DFT results

interstitial H in amorphous In-Zn-O with an In/Zn atomic ratio of 1/1, q = +1, H attached to an O that binds Zn at 2.03 Å, Zn at 2.05 Å and In at 2.32 Å, with the second-nearest O 1.83 Å from H by r²SCAN (remark: a learned potential made the glass; this method's wavenumbers just missed their lab check) => harmonic O–H bond-stretching wavenumber 3353 cm⁻¹, r(O–H) 0.984 angstrom, Bader charge of the hydrogen atom 0.60 e
low-density amorphous InGaZnO₄ (5.24 g/cm³), Ga atom (bonded to 4 O at 1.82 to 1.86 Å), quenched structure 3, no defects by LAK on r2SCAN geometries (remark: such values missed their lab check; a learned potential made the glass) => ⁷¹Ga quadrupolar coupling constant C_Q -15.4 MHz
titanium-doped HfO₂, monoclinic P21/c polymorph, 18.8% cation-site doping, zero stress, one Hf₂₆Ti₆O₆₄ special quasirandom structure (SQS) by HSE => mean static dielectric constant at fixed strain 20.6, ε_min^S (static, smallest principal value) 15.9, middle eigenvalue of the static dielectric tensor at fixed strain 20.7, highest principal static relative permittivity at constant strain 25.3
hafnon (HfSiO₄), fluorine at the oxygen position (FO), charge 0, spin 1/2, about Cs symmetry, nucleus: O with 1 Si at 1.61 Å and 2 Hf at 2.17 Å, 1.61 Å from the atom with the most spin by r2SCAN on HSE06 geometries (remark: this charge is never the stable one) => local spin population from Voronoi analysis 0.057 electrons
alpha-quartz SiO2 (P3221), vacancy of Si, net spin 0 μB at charge 0 and 1 μB at charge -1, in a metastable form at charge -1 by DD-r2SCAN (remark: a lower electronic state was found; one charge is never the lowest (negative U); one vibration describes it poorly; such values missed their lab check) => Huang–Rhys factor on the q = 0 potential energy surface, starting from the q = -1 structure 57, effective mode energy in charge state 0, one-dimensional 0/-1 configuration coordinate 75 meV, effective mode energy in charge state -1, one-dimensional 0/-1 configuration coordinate 20 meV
SiH(OH)₂-SiH₃ + CH3CO3H reaction (aqueous Si-Si oxidation, cluster model of Si), microsolvated by 3 additional H2O, c(etchant) = 1 mol/L, oxidation in multiple steps by LC-ωPBE-D3(BJ)/SMD//B3LYP-D4 (remark: this method missed its lab check; the change with temperature is unreliable) => log10(k_Eyring/s⁻¹) per bond at 80 °C with 1 mol/L etchant -1.4
single sulfur atom on a perfect, unsupported hexagonal SiO₂ double layer, at the transition state for permeation by rev-vdW-DF2 on r2SCAN+rVV10 geometries => total magnetization 2 μ_B
elementary step cyclo[CH(CH₃)CH₂CH₂CH₂CH₂]* → cyclo[C(CH₃)CH₂CH₂CH₂CH₂]* + H* on the Rh(111) surface by harmonic transition-state theory on RPBE//rev-vdW-DF2 (remark: the reactant is unbound in this method, so this means little) => log10 of the forward rate constant in s⁻¹ at 200 °C 0.8, log10 of the forward rate constant in s⁻¹ at 300 °C 2.8, log10 of the forward rate constant in s⁻¹ at 400 °C 4.2
3-monolayer-thick WSe₂ film stacked AbA/BcB/CbC from bottom to top, registry given bottom first, anions in caps by optB86b-vdW (remark: not checked against measurements) => lattice parameter fixed to that of the isolated monolayer 3.297 angstrom, interlayer binding energy E_b per interface 25.05 meV/Å^2, electrostatic potential jump from the vacuum below to the vacuum above -50.7 mV, 2D sheet polarization normal to the plane (positive toward the top) -0.449 pC/m
gas-phase dissociation Mg(OMe)2 → Mg(OMe) + OCH3 by r2SCAN-D4//ωB97X-D3(BJ) (remark: not checked against measurements) => BDE(0 K) 3.75 eV
capture of a free electron by vapor-phase SiF(OH)₂ with dissociation to SiF(OH)⁻ + OH by PBE0-D3(BJ)//ωB97X-D3(BJ) (remark: not checked against measurements) => 0 K thermochemical limit for the reaction 3.35 eV
the gas-phase dissociative electron attachment e⁻ + Cu(OH)(Me-amd) → Cu(OH) + Me-amd⁻, Me-amd: N,N'-dimethylacetamidinato by ωB97M-V//ωB97X-D3(BJ) (remark: not checked against measurements) => 0 K thermochemical limit for the reaction 0.97 eV
a free-standing (101) film of 8 cation layers cut from polar orthorhombic (Pca21) ZrO2, polar axis c, with 2 × (OH⁻ added on the positive face and H⁺ added on the negative face) per 37 Å² cell by one-shot HSE06 on r2SCAN+rVV10 orbitals and geometries (remark: not checked against measurements) => relative energy of the parent bulk polymorph, referenced to bulk monoclinic P21/c 62.4 meV per cation
reaction Ru(CH3)Cp(CO)* → RuCp(CO)* + CH3* on Ru(0001) by harmonic transition-state theory on rev-vdW-DF2 (remark: this method missed its lab check on barriers) => log10 of the forward rate constant in s⁻¹ at 200 °C 12.8, log10 of the forward rate constant in s⁻¹ at 300 °C 12.8, log10 of the forward rate constant in s⁻¹ at 400 °C 12.9, log10 of the backward rate constant in site⁻¹ s⁻¹ at 300 °C and unit coverages 5.1
alpha-GaN, indium at the gallium position neighboring a nitrogen vacancy (InGa–VN), total magnetic moment 0 μB for q = +1 and 1 μB for q = 0 by HISS (remark: the carrier changes its orbital on the way; from an extrapolated curve; such barriers missed their lab check, and real ones can be far lower) => height of the crossing point above the initial-state minimum in the configuration coordinate diagram, electron capture at q = +1 0.02 eV
β-Ga2O3 (C2/m), Be on Ga's site next to Zn on Ga's site, charge -1, at a 4-fold site of Ga and a 6-fold site of Ga, C1 symmetry by PBEsol at r2SCAN's lattice => average distance between the defect Be atom and 2 neighboring O atoms 1.653 angstrom